Calculated properties

At the DD-PBE0 level, interstitial H in amorphous In-Ga-Zn oxide (In:Ga:Zn = 1:1:2) (Fermi level at the conduction band minimum, against ½H2) (remark: a learned potential made the glass; not checked against measurements; some of its traps are shallow in r2SCAN, and may ionise in a larger cell) shows a standard deviation of the site-dependent formation energy for the charge state q = -1 of 0.39 eV.

According to HSE06, oxygen vacancy in amorphous indium–zinc oxide (In:Zn atomic ratio 5:1) (Fermi energy at EC, chemical potential set by ½O2) (remark: a learned potential made the glass; not checked against measurements) has a standard deviation of the site-dependent formation energy for the charge state q = +2 of 0.67 eV.

According to HSE06, interstitial F in amorphous In-Ga-Zn oxide (In:Ga:Zn = 3:2:1) (Fermi level at the conduction band minimum, against ½F2) (remark: a learned potential made the glass; not checked against measurements) has a standard deviation of the site-dependent formation energy for the charge state q = -1 of 0.27 eV.

At the DD-PBE0 level, the V_O-2H complex in a-InGaZnO with In:Ga:Zn = 1:3:2 (EF at the conduction band edge, referenced to half the total energies of O2 and H2) (remark: a learned potential made the glass; not checked against measurements) shows a standard deviation of the site-dependent formation energy for the charge state q = +2 of 0.50 eV and a standard deviation of the site-dependent formation energy for the charge state q = 0 of 0.29 eV.

At the DD-PBE0 level, the nitrogen-on-oxygen substitutional defect in amorphous indium-gallium-zinc oxide (In:Ga:Zn molar ratio of 1:4:1) (EF at the conduction band edge, referenced to half the total energies of N2 and O2) (remark: a learned potential made the glass; not checked against measurements, and a related check on crystals missed; a single hole may be bound too weakly) shows a standard deviation of the site-dependent formation energy for the charge state q = 0 of 0.23 eV.

At the r2SCAN level, F-doped amorphous In-Ga-O (one F_O, In:Ga = 2:1) (EF at the conduction band edge, referenced to half the total energies of F2 and O2) (remark: a learned potential made the glass; not checked against measurements; some of its traps are shallow in r2SCAN, and may ionise in a larger cell) shows a standard deviation of the site-dependent formation energy for the charge state q = -1 of 0.52 eV.

At the HISS level, interstitial chlorine in amorphous indium gallium zinc oxide (In:Ga:Zn = 1:2:1) (Fermi energy at EC, chemical potential set by ½Cl2) (remark: a learned potential made the glass; not checked against measurements) shows a standard deviation of the site-dependent formation energy for the charge state q = -1 of 0.63 eV.

According to r2SCAN, the fluorine-on-oxygen substitutional defect in amorphous indium-gallium-zinc oxide (In:Ga:Zn molar ratio of 2:1:3) (EF at the conduction band edge, referenced to half the total energies of F2 and O2) (remark: a learned potential made the glass; not checked against measurements; some of its traps are shallow in r2SCAN, and may ionise in a larger cell) has a standard deviation of the site-dependent formation energy for the charge state q = -1 of 0.38 eV.

At the r2SCAN level, Cl-doped amorphous In-Ga-O (one Cl_O, In:Ga = 3:1) (EF at the conduction band edge, referenced to half the total energies of Cl2 and O2) (remark: a learned potential made the glass; not checked against measurements; some sites trap no further electrons) shows a standard deviation of the site-dependent formation energy for the charge state q = +1 of 0.37 eV.

At the HSE06 (relaxed in HSE06) level, H_i in a-Ga2O3 (Fermi energy at EC, chemical potential set by ½H2) (remark: a learned potential made the glass; not checked against measurements) shows a standard deviation of the site-dependent formation energy for the charge state q = +1 of 0.19 eV, a standard deviation of the site-dependent formation energy for the charge state q = -1 of 0.35 eV and a standard deviation of the formation energy over sites in charge state -1 (only hydride configurations counted for charge -1) of 0.36 eV.

According to HSE06 (relaxed in HSE06), an O vacancy holding one H in amorphous In-Ga-Zn oxide (In:Ga:Zn = 1:1:4) (Fermi level at the conduction band minimum, against ½O2 and ½H2) (remark: a learned potential made the glass; not checked against measurements; some of its traps are shallow in r2SCAN, and may ionise in a larger cell) has a standard deviation of the site-dependent formation energy for the charge state q = -1 of 0.46 eV.

At the HSE06 (relaxed in HSE06) level, interstitial fluorine in amorphous indium gallium zinc oxide (In:Ga:Zn = 2:1:2) (Fermi energy at EC, chemical potential set by ½F2) (remark: a learned potential made the glass; not checked against measurements) shows a standard deviation of the site-dependent formation energy for the charge state q = -1 of 0.23 eV.

According to HSE06, one H sitting in an O vacancy of amorphous In-Ga oxide having In:Ga = 1:5 (EF at the conduction band edge, referenced to half the total energies of O2 and H2) (remark: a learned potential made the glass; not checked against measurements) has a standard deviation of the site-dependent formation energy for the charge state q = +1 of 0.37 eV.

According to HSE06, Cl-doped amorphous In-Zn-O (one Cl_O, In:Zn = 1:3) (EF at the conduction band edge, referenced to half the total energies of Cl2 and O2) (remark: a learned potential made the glass; not checked against measurements; some sites trap no further electrons) has a standard deviation of the site-dependent formation energy for the charge state q = +1 of 0.47 eV.

According to HSE06, interstitial H in non-crystalline Ga-Zn oxide of metal ratio Ga:Zn = 1:1 (Fermi energy at EC, chemical potential set by ½H2) (remark: a learned potential made the glass; not checked against measurements) has a standard deviation of the site-dependent formation energy for the charge state q = +1 of 0.22 eV and a standard deviation of the formation energy over sites in charge state -1 (only hydride configurations counted for charge -1) of 0.34 eV.

At the HSE06 (relaxed in HSE06) level, V_O in a-In-Ga-Zn-O (In:Ga:Zn = 3:1:1) (Fermi energy at EC, chemical potential set by ½O2) (remark: a learned potential made the glass; not checked against measurements) shows a standard deviation of the site-dependent formation energy for the charge state q = +2 of 0.68 eV.